[r2SCAN+rVV10] AgSn2Sb2 in C2/m: plasma frequency = 4.79 eV, rms Fermi velocity = 8.64 ×10⁵ m/s, resistivity times mean free path = 19.6 ×10⁻¹⁶ Ω m², lowest plasma frequency = 4.34 eV, highest plasma frequency = 5.06 eV, resistivity times mean free path along best axis = 18.3 ×10⁻¹⁶ Ω m²
[r²SCAN] SmMgIn in P-62m: plasma frequency = 1.50 eV, rms Fermi velocity = 4.30 ×10⁵ m/s, resistivity times mean free path = 101 ×10⁻¹⁶ Ω m², lowest plasma frequency = 1.09 eV, highest plasma frequency = 2.08 eV, resistivity times mean free path along best axis = 54.4 ×10⁻¹⁶ Ω m²